crystal	space group	case	functional	substitution energy E_sub [eV]
Ta5HfC6	C2/m	Sn on the Ta site (Sn(Ta)) (site 3 of 3), on 1 of 15 sublattice sites	DFT (r2SCAN)	5.62